Computed values

Within PBEsol, selenium on a lattice site in Si (net charge: +1, unpaired electrons: 1) (remark: from a small supercell, whose images affect the defect strongly) is found to have an on-site IFC of Se (softest axis) of 6.7 eV/Å², an on-site force constant of Se along the intermediate principal axis of 6.7 eV/Å² and a Se self-force constant along the stiffest principal axis of 7.3 eV/Å².
Within r2SCAN, Se on As's site in zinc-blende GaAs (F-43m) (charge +1) is found to have a direction-independent on-site spring constant k of selenium of 7.5 eV/Å².
A selenium substitutional on carbon in 3C-SiC (F-43m, No. 216) (net charge: +1, unpaired electrons: 1) was studied in PBEsol, where its direction-independent on-site spring constant k of selenium equals 20.1 eV/Å².
Within r2SCAN, a selenium substitutional on arsenic in InAs (defect charge of +1) (remark: the host's gap nearly or wholly closes in this functional) is found to have a direction-independent on-site spring constant k of selenium of 6.0 eV/Å².